Computed values

According to DFT-r2SCAN, N-for-O substitution near the interface of a-SiO2 capping a-InGaZnO4 (model 2) (at a depth of 1.5 Å in amorphous InGaZnO4 from interface 1) (remark: one site in one model; shallow levels aren't counted; the defect moves or rebonds away from this site; includes a wider rearrangement of the stack; a more oxidized form may be more stable) has a stable charge with the Fermi level at the VBM of amorphous InGaZnO4 of 5 e.